First-principles data

A niobium dopant on a ruthenium site (NbRu) (site 1 of 2) in 9R-barium ruthenate [R3̄m] (substitution level 1/6) was studied in HSE06, where its density of electronic states g(E) within roughly 0.4 eV on either side of the Fermi level equals 0.310 states/eV per atom. A neutral zinc-on-yttrium antisite defect (ZnY) in Y₂CoZn [Fm3̄m] (supercell of 32 atoms) was studied in r2SCAN+rVV10, where its density of electronic states g(E) within roughly 0.4 eV on either side of the Fermi level equals 0.620 states/eV per atom, its spin polarization near the Fermi level equals -0.98 %, its total spin moment m_s of the cell equals 5.2 Bohr magnetons and its maximum local spin moment equals 1.557 Bohr magnetons.